First-principles data

DFT (LDA) run on Ti3NiSi4 (Pm), +1.5% uniaxial strain along [010], other dimensions held finished: mean distance to the nearest neighbour = 2.422 Å, shortest distance from Ni to its first shell of neighbours = 2.270 Å, longest distance from Ni to its first shell of neighbours = 2.859 Å